Simulation summary

HSE06 predicts that Ca on Al's site in wurtzite AlN [P63mc] (in its lowest form at each charge) (remark: not checked against measurements) has a lowest principal value of the elastic dipole (positive if it expands the crystal) (charge +1, Fermi level at the valence band top) of 14.1 eV, a middle principal value of the elastic dipole (positive if it expands the crystal) (charge +1, Fermi level at the valence band top) of 14.2 eV and a highest principal value of the elastic dipole (positive if it expands the crystal) (charge +1, Fermi level at the valence band top) of 20.3 eV.
DD-r²SCAN gives a substitutional Mg impurity at the Hf site paired with an interstitial Cu atom in monoclinic hafnium(IV) oxide [P21/c, monoclinic] (in its lowest form at each charge) (remark: not checked against measurements) a lowest principal value of the elastic dipole (positive if it expands the crystal) (charge +1, Fermi level at the valence band top) of 0.0 eV, a middle principal value of the elastic dipole (positive if it expands the crystal) (charge +1, Fermi level at the valence band top) of 3.6 eV and a highest principal value of the elastic dipole (positive if it expands the crystal) (charge +1, Fermi level at the valence band top) of 9.1 eV.
HSE06 predicts that an interstitial Cu atom in θ-aluminum(III) oxide (in the lowest form on its migration path) (remark: not checked against measurements) has a lowest principal value of the elastic dipole (positive if it expands the crystal) (charge +1, Fermi level at the valence band top) of 10.2 eV, a middle principal value of the elastic dipole (positive if it expands the crystal) (charge +1, Fermi level at the valence band top) of 11.9 eV and a highest principal value of the elastic dipole (positive if it expands the crystal) (charge +1, Fermi level at the valence band top) of 20.9 eV.
HSE06 predicts that interstitial Os in diamond cubic Si [Fd-3m] (in its lowest form at each charge) has a lowest principal value of the elastic dipole (positive if it expands the crystal) (charge -1, Fermi level at the valence band top) of -1.2 eV, a middle principal value of the elastic dipole (positive if it expands the crystal) (charge -1, Fermi level at the valence band top) of -0.8 eV and a highest principal value of the elastic dipole (positive if it expands the crystal) (charge -1, Fermi level at the valence band top) of -0.8 eV.
PBEsol gives an interstitial N atom in MgO (magnesium monoxide) (in the lowest form on its migration path) (remark: the supercell may bias an open shell's anisotropy; not checked against measurements) a lowest principal value of the elastic dipole (positive if it expands the crystal) (charge +1, Fermi level at the valence band top) of 12.8 eV, a middle principal value of the elastic dipole (positive if it expands the crystal) (charge +1, Fermi level at the valence band top) of 12.8 eV and a highest principal value of the elastic dipole (positive if it expands the crystal) (charge +1, Fermi level at the valence band top) of 18.8 eV.
r2SCAN predicts that a substitutional Fe impurity at the Si site in 4H-carborundum [P63mc, hexagonal] (in its lowest form at each charge) (remark: the spin is unsure; not checked against measurements) has a lowest principal value of the elastic dipole (positive if it expands the crystal) (charge +1, Fermi level at the valence band top) of 1.0 eV, a middle principal value of the elastic dipole (positive if it expands the crystal) (charge +1, Fermi level at the valence band top) of 1.0 eV and a highest principal value of the elastic dipole (positive if it expands the crystal) (charge +1, Fermi level at the valence band top) of 5.0 eV.
DD-r²SCAN predicts that a substitutional Cr impurity at the Ga site in GaN (gallium mononitride) (in its lowest form at each charge) (remark: not checked against measurements) has a lowest principal value of the elastic dipole (positive if it expands the crystal) (charge +1, Fermi level at the valence band top) of -3.1 eV, a middle principal value of the elastic dipole (positive if it expands the crystal) (charge +1, Fermi level at the valence band top) of 0.6 eV and a highest principal value of the elastic dipole (positive if it expands the crystal) (charge +1, Fermi level at the valence band top) of 0.6 eV.
HSE06 gives a substitutional Au impurity at the Ga site in monoclinic gallium sesquioxide (in its lowest form at each charge) (remark: not checked against measurements) a lowest principal value of the elastic dipole (positive if it expands the crystal) (charge 0) of 5.3 eV, a middle principal value of the elastic dipole (positive if it expands the crystal) (charge 0) of 7.1 eV and a highest principal value of the elastic dipole (positive if it expands the crystal) (charge 0) of 18.3 eV.
HSE06 gives a vacancy of Si next to interstitial H in zinc-blende SiGe [F-43m] (an ordered alloy, in its lowest form at each charge) (remark: not checked against measurements) a lowest principal value of the elastic dipole (positive if it expands the crystal) (charge +1, Fermi level at the valence band top) of -5.8 eV, a middle principal value of the elastic dipole (positive if it expands the crystal) (charge +1, Fermi level at the valence band top) of -5.8 eV and a highest principal value of the elastic dipole (positive if it expands the crystal) (charge +1, Fermi level at the valence band top) of 8.0 eV.
HSE06 gives a substitutional F impurity at the O site paired with a Si vacancy in α-quartz silicon(IV) oxide (in its lowest form at each charge) (remark: not checked against measurements) a lowest principal value of the elastic dipole (positive if it expands the crystal) (charge +1, Fermi level at the valence band top) of -12.5 eV, a middle principal value of the elastic dipole (positive if it expands the crystal) (charge +1, Fermi level at the valence band top) of 0.8 eV and a highest principal value of the elastic dipole (positive if it expands the crystal) (charge +1, Fermi level at the valence band top) of 5.2 eV.
r2SCAN predicts that a substitutional Mn impurity at the Ga site in GaAs (gallium monoarsenide) (in its lowest form at each charge) has a lowest principal value of the elastic dipole (positive if it expands the crystal) (charge 0) of -2.1 eV, a middle principal value of the elastic dipole (positive if it expands the crystal) (charge 0) of 2.5 eV and a highest principal value of the elastic dipole (positive if it expands the crystal) (charge 0) of 2.5 eV.
HSEsol gives a substitutional Hf impurity at the In site paired with a Zn-on-Ga antisite defect in InGaZnO4 (indium gallium zinc oxide) [P2/m, monoclinic] (with its cations ordered, in its lowest form at each charge) (remark: not checked against measurements) a lowest principal value of the elastic dipole (positive if it expands the crystal) (charge 0) of 0.8 eV, a middle principal value of the elastic dipole (positive if it expands the crystal) (charge 0) of 1.9 eV and a highest principal value of the elastic dipole (positive if it expands the crystal) (charge 0) of 2.7 eV.
PBEsol predicts that an interstitial H atom in C54 titanium disilicide [Fddd, orthorhombic] (in the lowest form on its migration path) (remark: a rival form or path lies close; not checked against measurements) has a lowest principal value of the elastic dipole (positive if it expands the crystal) of 1.0 eV, a middle principal value of the elastic dipole (positive if it expands the crystal) of 2.0 eV and a highest principal value of the elastic dipole (positive if it expands the crystal) of 3.2 eV.
r2SCAN predicts that a substitutional Re impurity at the In site in bixbyite diindium trioxide (in its lowest form at each charge) (remark: the supercell may bias an open shell's anisotropy; not checked against measurements) has a lowest principal value of the elastic dipole (positive if it expands the crystal) (charge +3, Fermi level at the valence band top) of 0.7 eV, a middle principal value of the elastic dipole (positive if it expands the crystal) (charge +3, Fermi level at the valence band top) of 2.1 eV and a highest principal value of the elastic dipole (positive if it expands the crystal) (charge +3, Fermi level at the valence band top) of 3.1 eV.